r2SCAN+D3(BJ)-ATM run on Ta3Mo3N4 [No. 99], point defect O_N (site 4 of 4), 25% O finished: density of states within about 0.4 eV of the Fermi level = 0.305 states/eV per atom
DFT-LDA run on TiPdAlAs [No. 31], (1 0 0) face, 5.4 Å film (remark: doubtful) finished: work function = 4.66 eV
DFT (r2SCAN) run on HfTiN2 [No. 164], point defect C_N, 12.5% C finished: density of states within about 0.4 eV of the Fermi level = 0.298 states/eV per atom
DFT (PBE) run on TiNbRu2 [No. 123], (1 1 0) face, 6.5 Å film finished: work function = 4.64 eV
DFT (PBEsol) run on NiAl2O4 [No. 227], point defect Sb_Ni, 1 in 4 finished: mean distance from the doped site to its 4 nearest neighbours = 2.100 Å, change in volume per atom = 4.871 %
hybrid DFT (HSE06) run on cubic GaN, (1 1 0) face, 8.0 Å film finished: ionization potential = 6.51 eV [measured: GaN (P63mc): ionisation energy 7.5 eV (p-type; sum of electron affinity and band gap)]
DFT (PBEsol) run on selenospinel CuRh2Se4 finished: lattice constant a = 10.22 Å [measured: a = 10.263 Å (spinel)]
DFT (PBE) run on HfZr2Ti2N5 [No. 139], (1 1 0) face, 8.9 Å film finished: density of states within about 0.2 eV of the Fermi level = 0.473 states/eV per atom
hybrid DFT (HSE06) run on InAl2N3 [No. 36] finished: computed band gap = 3.01 eV
DFT (r2SCAN) run on C14 HfAl2, (10-10) face, 4.5 Å film finished: mean distance to the nearest neighbour = 2.699 Å, distance between the film's outermost nuclei = 3.313 Å, shortest distance between two atoms = 2.495 Å
PET-OMAD-S+D3(BJ) (machine-learned potential) run on InGaSSe [No. 156] finished: volume = 23.8 Å³ per atom
DFT-LDA run on tetragonal SnO, under +1.2% of biaxial strain in the (001) plane finished: density of states within about 0.4 eV of the Fermi level = 0.032 states/eV per atom
DFT-LDA run on TaMoSe2Te2 [No. 156], point defect Bi_Te (next to 3 Mo), under +1.2% of biaxial strain in the (0001) plane, 25% Bi (remark: doubtful) finished: density of states within about 0.4 eV of the Fermi level = 0.605 states/eV per atom
DFT (PBEsol) run on zinc blende AlP, point defect Zn_Al, 1 in 16 (remark: doubtful) finished: substitution energy = 1.53 eV
DFT (PBEsol) run on Lu4SO5 [No. 5] finished: transverse speed of sound in a polycrystal = 2.222 km/s, elastic Debye temperature = 301.3 K
DFT-LDA run on ilmenite-type LiNbO3 [R-3], Cd substituting for Li, 1 in 8 (remark: doubtful: it includes the strain energy of another functional's geometry) finished: substitution energy = 3.64 eV
DFT (r2SCAN) run on Mg2Pb2SSe3 [No. 1], neutral point defect Se_S (next to 2 Mg and 4 Pb), 32-atom cell finished: mean outward shift of the defect site's first shell of neighbours = 0.037 Å, largest shift of a host atom = 0.111 Å
LAK run on Pb6SeS5 [No. 12] finished: computed widest gap near the Fermi level = 1.213 eV, computed gap between filled and empty levels = 1.213 eV
RPBE run on hexagonal antiperovskite Ba3NSb, (11-20) face, 15.2 Å film (remark: doubtful: it includes the strain energy of another functional's geometry) finished: surface energy = 0.50 J/m²
DFT (r2SCAN) run on rock-salt CaSe [Fm-3m], (110) surface, 10.4 Å film finished: ionization potential = 4.45 eV
DFT (PBEsol) run on WMoO6 [No. 103], vanadium replacing W, 1 in 4 (remark: doubtful: the moment doesn't fit the electron count, so bands are partly filled on this k-mesh) finished: computed gap between filled and empty levels = 0.000 eV
DFT (PBE) run on zinc-blende TiC [F-43m], (110) surface, 6.7 Å film finished: electron affinity = 3.40 eV
DFT (PBEsol) run on LaY2ScO6 [No. 146] finished: hole mass (harmonic mean over directions) = 1.999 m_e
LAK run on covellite CuS [No. 194], point defect N_S (4-fold site), 16.7% N finished: density of states within about 0.4 eV of the Fermi level = 0.359 states/eV per atom